First-principles data

orthorhombic Th₂NiB₁₀ (Pbam) by r2SCAN meta-GGA -> optical dielectric constant (real part, 633 nm) -1.7, dielectric loss factor ε″ at 633 nm wavelength 11
Y2AuSe (Cmcm) by r2SCAN meta-GGA -> optical dielectric constant (real part, 633 nm) -3.4, dielectric loss factor ε″ at 633 nm wavelength 9.1
MgAuGa2 (Cmcm) by r2SCAN meta-GGA -> optical dielectric constant (real part, 633 nm) -5.7, dielectric loss factor ε″ at 633 nm wavelength 27
hexagonal IrNb₃Te₆ (P6₃22) by r2SCAN meta-GGA -> optical dielectric constant (real part, 633 nm) 6.5, dielectric loss factor ε″ at 633 nm wavelength 11
trigonal Pd₂Zn (P-3m1) by r2SCAN meta-GGA -> optical dielectric constant (real part, 633 nm) -5.7, dielectric loss factor ε″ at 633 nm wavelength 17
tetragonal Ni₂IrAu (P4/mmm) by r2SCAN meta-GGA -> optical dielectric constant (real part, 633 nm) -19, dielectric loss factor ε″ at 633 nm wavelength 24
MgRh3B2 (P6/mmm) by r2SCAN meta-GGA -> optical dielectric constant (real part, 633 nm) -0.77, dielectric loss factor ε″ at 633 nm wavelength 20
monoclinic Y₆As₃TeS₂ (C2/m) by r2SCAN meta-GGA -> optical dielectric constant (real part, 633 nm) 3.7, dielectric loss factor ε″ at 633 nm wavelength 1.3